Computed values

RuTaO4 in Cmmm / DFT (PBE) / near-Fermi-level density of states (DOS, window half-width ≈ 0.4 eV) 0.623 states/eV per atom
ZrSSe in P-6m2 / PBE+D3(BJ) / cell length a 3.599 Å / c-axis length 12.25 Å
ordered AlSe0.5S0.5, two-dimensional structure / PBE+D3(BJ) (remark: doubtful) / EA 3.94 eV
AlGaF6 in P4/mmm, neutral Al interstitial, 32-atom cell, from the pure elements / DFT (PBEsol) / formation energy E_f 3.70 eV